Calculated properties

Task: estimate the result of a mean-field microkinetic model on rev-vdW-DF2 (worse than guessing on published processes) for Rh thermal ALD process [RhCl(CO)$_{2}$]2/H$_{2}$O on Rh(211) (doses: 10 Pa for 2 s then 100 Pa for 10 s, with 5 s purges) (remark: this model missed its lab check; every site acts as a step edge in the model; the model has no sink for the precursor's carbon, so any that stays limits growth; unlimited, CVD-like growth from an endless supply of gas).
Answer: net areal density of Rh atoms added per cycle at 300 °C 110 atoms/nm² and net areal density of Rh atoms added per cycle at 400 °C 3200 atoms/nm²